[HSE06 on r2SCAN geometries] amorphous ternary oxide containing indium and gallium in a mole ratio of 1 to 2, Ga atom (bonded to 4 O; 2.90 Å from the defect) at an O vacancy (charge +2; the missing O was bonded to 1 In and 2 Ga; nearest metals Ga at 2.0 Å, Ga at 2.3 Å, In at 2.5 Å, Ga at 2.9 Å and Ga at 3.1 Å) (remark: such values missed their lab check; a learned potential made the glass): gallium-71 quadrupolar coupling C_Q = 14.8 MHz